Calculated properties

* BH3 adsorbed on Mo(321) already carrying 3.6 N(CH3)2 adsorbates per square nanometre, lateral cell area: 1.11 nm²: rev-vdW-DF2 shortest B-Mo distance (adsorbate B, surface Mo) 2.33 Å, shortest H-Mo distance (adsorbate H, surface Mo) 1.89 Å, longest B-H bond length in the adsorbate 1.43 Å